First-principles data

| Formula | Space group | Functional | Remark | net magnetization [Bohr magnetons per atom] |
|---|---|---|---|---|
| ScNbO₃ | Pca2₁ | DFT-r2SCAN | - | 0.00 |
| ErFeZn₂ | C2 | DFT-r2SCAN | 4f moments left out; the magnetic order is undecided | 0.14 |